Simulation summary

Q: What does r2SCAN shifted to the HSE06 gap give for SnO2 (Pbcn)?
A: The refractive index along the a axis at 589 nm is 1.96, the refractive index for 589 nm light polarised parallel to the b-axis is 1.98 and the n (E ∥ c, λ = 589 nm) is 2.01.
Experiment gives SnO2 (cassiterite, P42/mnm) a refractive index of 2.006 (at 585.1 nm, in the basal plane). Experiment gives SnO2 (tetragonal, P42/mnm) a refractive index of 2.088 (at 589 nm, along c).

Task: estimate the r2SCAN+rVV10 result for C12H12I2N2Zn (#15).
Answer: absolute value of the nuclear quadrupole coupling constant of zinc 9.13 MHz, position of the highest-frequency peak in the zinc NQR spectrum 2.60 MHz, Vzz(I) 38.7 ×10²¹ V/m², (Vxx − Vyy)/Vzz at the I site 0.13, absolute value of the nuclear quadrupole coupling constant of iodine 644 MHz and position of the highest-frequency peak in the iodine NQR spectrum 193 MHz

Task: estimate the r2SCAN+rVV10 result for Bi3Pd4Ba2As (#115).
Answer: imaginary part of the interband dielectric function at 0.5 eV 63, imaginary part of the interband dielectric function at 0.75 eV 38, imaginary part of the interband dielectric function at 1 eV 34, imaginary part of the interband dielectric function at 1.25 eV 20, imaginary part of the interband dielectric function at 1.5 eV 13 and imaginary part of the interband dielectric function at 2 eV 7.6

Q: What does r2SCAN give for InMoTi6 (#166)?
A: The E_form is -0.12 eV atom⁻¹.